DFT results

Task: estimate the HSE06 result for Mg3Ir2PdIn3 (P-62m).
Answer: calculated energy band gap 0.00 eV

Q: What does HISS give for the (10-10) surface of IrAl2 (P-62m) (6.1 Å film)?
A: The calculated energy band gap is 0.00 eV.

Q: What does HSE06 give for the (11-20) face of BaZn2Al (R-3m) (4.4 Å thin film)?
A: The calculated energy band gap is 0.00 eV.

Task: estimate the HISS result for ZrAuIn (P-62m).
Answer: calculated energy band gap 0.00 eV

Q: What does HISS give for CrCoTe2Br2 (P-1)?
A: The calculated energy band gap is 0.16 eV.

Task: estimate the HISS result for the (11-20) surface of hexagonal perovskite RbCoCl3 (P63/mmc) (10.4 Å film) (remark: doubtful: the cell's symmetry or starting geometry may have kept it from a lower structure).
Answer: calculated energy band gap 4.68 eV

Task: estimate the r²SCAN+SOC result for TaMo (C2/m).
Answer: calculated energy band gap 0.00 eV

Q: What does PBEsol+DMFT give for the (11-20) face of RbCrSe2 (R3m) (5.7 Å thin film)?
A: The calculated energy band gap is 0.00 eV.

Task: estimate the HSE06 result for a freestanding sheet of NiV2F12 (P-1) (2 ML).
Answer: calculated energy band gap 3.30 eV

Task: estimate the HLE17 result for the (0 0 1) face of SrSeO4 (I4_1/a) (9.1 Å thin film).
Answer: calculated energy band gap 4.45 eV

Q: What does HSE06 give for the (1 1 0) face of Mg2TaN3 (C2/c) (5.0 Å thin film)?
A: The calculated energy band gap is 2.87 eV.

Task: estimate the HSE06 result for the (1 1 0) face of ScNi (Pm-3m) (4.4 Å thin film).
Answer: calculated energy band gap 0.00 eV